First-principles data

Compound; Space group; Case; Functional; Remark; ΔEf [eV]
CsRbSn2O3; R-3m; neutral vacant Rb site, 28-atom simulation cell, with respect to the elemental phases; PBEsol; -; 2.57
Si2GeSn; P3m1; neutral Sn antisite on the Ge site (next to 1 Si and 3 Sn), 36-atom simulation cell, with respect to the elemental phases; r2SCAN; -; 0.62
Zr2TiN2; C2/m; neutral Zr vacancy (4-fold site), 30-atom cell, from the pure elements; MACE-MPA-0 (machine-learned potential); -; 3.37
CaYPt2; P4/mmm; neutral Ca vacancy, 32-atom cell, from the pure elements; r2SCAN+SOC; doubtful: it includes the strain energy of another functional's geometry; 2.81
CaMg2Ti2O7; Imm2; neutral native Ti interstitial, 24-atom simulation cell, with respect to the elemental phases; HSE06; doubtful: it includes the strain energy of another functional's geometry; 1.63
BaGaP2O8; P-3; neutral Ga interstitial, 36-atom cell, from the pure elements; TM; doubtful: it includes the strain energy of another functional's geometry; -5.92
TaW2Mo; P4mm; neutral Ta antisite on the W site (8-fold site), 32-atom simulation cell, with respect to the elemental phases; PET-OMAD-S (machine-learned potential); -; -0.26
LaAl3Si; I4mm; neutral Al-on-Si antisite, 25-atom cell, from the pure elements; MACE-MPA-0 (machine-learned potential); -; -0.07
Zn2PBr; I-42d; neutral Br-on-P antisite, 32-atom cell, from the pure elements; MACE-MPA-0+D3(BJ) (machine-learned potential); -; 0.17
MgLaRh4; F-43m; neutral Rh antisite on the La site, 24-atom simulation cell, with respect to the elemental phases; r2SCAN; -; 2.74
Sr2IrPdO6; P-1; neutral Li interstitial, 30-atom simulation cell, with respect to the elemental phases; PET-OMat-S (machine-learned potential); -; -2.64
Ag8CuIn3; P3m1; neutral Ag antisite on the Cu site, 48-atom simulation cell, with respect to the elemental phases; HSE06; doubtful: it includes the strain energy of another functional's geometry; -0.36